Simulation summary

HSE06 ΔSCF on r2SCAN+rVV10 geometries run on α-cristobalite SiO2(101) surface with 4.9 single silanol groups per nm², C atom (in C6H16HfN2; bonded to 2 H, N and C; one of 2 alike) of the adsorbed product of the step O-H* + O-Hf(NEtMe)3* → (O)2Hf(NEtMe)2* + HNEtMe (earlier: Hf(NEtMe)4 binds at O-H and loses NEtMe as HNEtMe), adsorption density 0.61 nm⁻² (remark: its lab check passed, but had no case like this; the product may have lower forms) finished: C 1s binding energy (referenced to the vacuum level of the adsorbate-free surface, calibrated to one measured line) = 291.20 eV